Computed values

MgZn2O3 (Cm), Cu substituting for Mg (site 1 of 2), 1 in 6; MACE-MPA-0 (machine-learned potential); ΔE_sub: 4.61 eV
Si2GeSn (P3m1), (11-20) surface, 8.2 Å film with H-terminated surfaces; PW91; valence band maximum below the vacuum level: 4.75 eV
Ca3AsPO8 (R3m); SevenNet-l3i5 (machine-learned potential) (remark: doubtful: the cell and its end members may not have kept one structure); mixing energy relative to Ca3P2O8 and Ca3As2O8 in the R-3m structure: 10.93 meV atom⁻¹
RuTiTe (F-43m), (110) surface, d_slab = 6.4 Å; DFT (PBEsol); electron affinity: 3.95 eV
GaSb (Pa-3), (001) surface, 3.8 Å film; DFT (PBE); electron affinity: 3.85 eV [experiment: GaSb (zinc blende, F-43m): electron affinity = 4.06 eV]
GaIn3Sb4 (Cm), S_Sb (site 2 of 4), with 12.5% sulfur; DFT (PBE); unit-cell parameter a: 15.14 Å; lattice parameter b: 4.599 Å; length of lattice vector c: 7.985 Å; ⟨d⟩ from the doped site to its 4 NNs: 2.696 Å; lattice volume change on a per-atom basis: -1.865 %
Ge2COS (Cc); LAK; CBM effective mass: 0.36 m0
CSi7 (P3m1), (11-20) surface, d_slab = 9.1 Å; DFT (PBEsol); mean distance to the closest neighbouring atom: 2.156 Å; z_max − z_min of the slab's atomic positions: 8.109 Å; shortest interatomic distance d_min: 1.795 Å
Fe3SSe2 (P3m1), 2D sheet, 1 monolayer; PBE+D3(BJ); highest spin magnetic moment among all atomic sites: 2.525 μB
Cu2LaGe2 (I4/mmm); SevenNet-0 (machine-learned potential); average volume per atom: 18.4 A^3/atom
ilmenite-type MgSnO3 (R-3), Li substituting for Mg, 1 in 8; DFT (PBEsol); ΔE_sub: 3.94 eV
ZnSiPAs (Cc), (010) surface, d_slab = 11.6 Å; AM05; valence band maximum below the vacuum level: 5.21 eV
high-temperature tetragonal NbPO5; DFT (PBE); B_0: 79 GPa
Al2ZnS4 (I-4), Ge_Al (site 1 of 2), with 10% germanium; r2SCAN meta-GGA; calculated widest band gap in the vicinity of the Fermi level: 1.889 eV; calculated HOMO-LUMO gap: 0.453 eV [experiment: undoped Al2ZnS4 (layered hexagonal): band gap = 4.36 eV]
GeTe, (11-20)-oriented film, t ≈ 13 Å, outermost Ge atoms replaced with Cd; HSE06 hybrid DFT; calculated electronic band gap: 0.94 eV
wurtzite AlN (P63mc); HSE06@PBE; calculated E_g^dir: 5.536 eV [experiment: band gap = 6.2 eV (wurtzite, 298 K)]
ZnCdSe2 (Pmc2_1), (010) surface, d_slab = 7.2 Å; DFT (PBEsol); valence band maximum below the vacuum level: 5.63 eV
In2GaScO6 (R3); RPBE; CBM effective mass: 0.30 m0
Cd4SrBaP4 (C2/m); DFT (PBEsol); longitudinal acoustic velocity (polycrystalline average): 4.389 km s⁻¹; transverse wave speed c_T in a polycrystalline solid: 2.535 km s⁻¹; θ_D^el: 290.7 K
NiFeB2 (Pmc2_1), (010) surface, d_slab = 3.9 Å; DFT (PBEsol); work function φ: 5.32 eV
AlB5N6 (R3), O substituting for N (site 2 of 4), 1 in 24; PW91; calculated widest band gap in the vicinity of the Fermi level: 3.977 eV; calculated HOMO-LUMO gap: 0.000 eV
W3Al5 (Pmmm), Cd substituting for Al (site 3 of 4), 5% Cd; revTPSS; N(E) within ~0.4 eV of E_F: 0.552 states/eV per atom
β-Ge3N4, F_i^{0}, periodic cell with 28 atoms; DFT-LDA (remark: doubtful); M_tot per cell: 0.000 μB; highest spin magnetic moment among all atomic sites: 0.000 μB
Co2Ta5NbS12 (P321); DFT (PBEsol); calculated electronic band gap: 0.00 eV